DFT results

neutral Ar atom interacting with a neutral Kr atom in vacuum, lowest electronic state found, head-on collision, by centre-of-mass energy by scalar-relativistic MP2 (remark: the same calculation in r2SCAN missed its lab check on noble gases' repulsion below 80 eV) -> minimum internuclear distance at a collision energy of 1000 eV 0.537 angstrom
bulk YF3 (Pnma), etch reaction YF3(s) + 3 HNMe2(g) → Y(NMe2)3(g) + 3 HF(g) by RPBE//r2SCAN+rVV10 (remark: only r2SCAN+rVV10 has a lab check's verdict) -> overall reaction energy per atom removed 7.20 eV
gas-phase dissociation SnH(OMe)2⁺ → SnH(OMe)⁺ + OCH3 by ωB97M-V//ωB97X-D3(BJ) (remark: not checked against measurements) -> 0 K dissociation energy 2.94 eV
rhombohedral germanium(II) telluride, substitutional Zn impurity at the Ge site (Zn$_{\mathrm{Ge}}$) by r2SCAN+rVV10 with HSE06 band edges (remark: a further charge may be stable; this method missed its lab check) -> single stable charge state of the dopant 0.00 e
gaseous FeO, name: iron monoxide by ωB97M-V//ωB97X-D3(BJ) (remark: not checked against measurements; spin-contaminated) -> vertical electron affinity 1.51 eV, adiabatic electron affinity 1.58 eV, anion vertical detachment energy 1.62 eV
ligand-loss step Al(CH$_3$CH(CH$_2$)CH$_3$)3Cl(ad) → Al(CH$_3$CH(CH$_2$)CH$_3$)2Cl(ad) + CH$_3$CH(CH$_2$)CH$_3$(ad) on the Al/Rh-terminated RhAl(110) slab by harmonic transition-state theory on rev-vdW-DF2 (remark: this method missed its lab check on barriers) -> lg(k$_{fwd}$/s⁻¹) at 200 °C 9.5, lg(k$_{fwd}$/s⁻¹) at 300 °C 10.1, lg(k$_{fwd}$/s⁻¹) at 400 °C 10.6
gas-phase reaction SeH(vinyl) → SeH + vinyl by CCSD(T)//PBE0-D3(BJ) (remark: not checked against measurements) -> ΔH$_{diss}$(298 K) of the bond 304.9 kJ mol⁻¹
OH-terminated amorphous SiO$_2$ (4.1 OH nm⁻²), reaction O-H* + HfCp2Cl2 → O-Hf(C5H5)2Cl* + HCl (HfCp2Cl2 = dichlorobis(cyclopentadienyl)hafnium) at a full inhibitor layer of acetic acid (bound by AcOH + OH* → C2H3O2* + H2O; 3.4 per nm²), less one molecule per cell,, 1.45 nm² cell by r2SCAN+rVV10 (remark: not checked against measurements; one patch of a glass that a learned potential made; the separated products may be too high; the slab has a lower form) -> overall energy change of reaction from isolated reactants to isolated products -0.02 eV
gaseous AsH2(NHtBu), name: (tert-butylamino)arsine by binary-encounter-Bethe (BEB) theory on Hartree-Fock orbitals with an ωB97M-V threshold (remark: not checked against measurements) -> electron-impact TICS at 70 eV 17.4 Å², electron-impact TICS at 100 eV 16.8 Å², electron-impact TICS at 200 eV 13.1 Å², electron-impact TICS at 500 eV 7.60 Å², electron-impact TICS at 1000 eV 4.58 Å²
an isolated pair of neutral In and Os atoms, lowest electronic state found, relative to the separate atoms by scalar-relativistic ωB97M-V (remark: not checked against measurements; lacks spin-orbit coupling, which matters here) -> interaction energy at a separation of 1.1 Å 182.9 eV, interaction energy at a separation of 1.2 Å 118.9 eV, interaction energy at a separation of 1.3 Å 77.68 eV, interaction energy at a separation of 1.4 Å 50.94 eV, interaction energy at a separation of 1.5 Å 33.52 eV, interaction energy at a separation of 1.6 Å 21.90 eV
niobium monoarsenide (I4$_1$md, #109) by RPBE on rescaled r2SCAN geometries (remark: not checked against measurements) -> area-normalised bulk conductance in the ballistic limit ([100] direction, 300 K) 0.0535 ×10¹⁵ S/m²
N–O bond scission of NO* to N* + O* over the Co/Si termination of CoSi(100) by harmonic transition-state theory on RPBE//rev-vdW-DF2 -> lg(k$_{fwd}$/s⁻¹) at 200 °C -0.8, lg(k$_{fwd}$/s⁻¹) at 300 °C 1.4, lg(k$_{fwd}$/s⁻¹) at 400 °C 2.9, 300 °C reverse rate constant per site at unit coverages, log10(k/s⁻¹) -5.5